At the r2SCAN level, the Zr(Mo) defect in tetragonal molybdenum disilicide (I4/mmm, No. 139) shows a Zr Bader charge of 1.17 e, a local magnetic moment on Zr of 0 μ_B, a nearest Zr–Si separation of 2.64 angstrom and a nearest Zr–Mo separation of 3.23 angstrom.
At the r²SCAN on r²SCAN+rVV10 geometries level, a surface Zr atom (bonded to 6 O; 1.3 Å below the adsorbate-free surface's top heavy atom) beside the adsorbed product of the step O-H* + (O)2Zr(C5H5)(NMe2)* → (O)3Zr(C5H5)* + HNMe2 (earlier: ZrCp(NMe2)3 binds at O-H and loses NMe2 as HNMe2, then the grafted group loses NMe2 as HNMe2 to another O-H) on surface-hydroxylated m-ZrO₂(-111) (4.5 OH_br/nm²) (at a coverage of 0.75/nm²) (remark: the product may have lower forms) shows a net Bader charge of the zirconium atom in the ground state of 2.62 e and an atoms-in-molecules (AIM) charge on Zr with the core vacancy present and its charge counted of 2.66 e.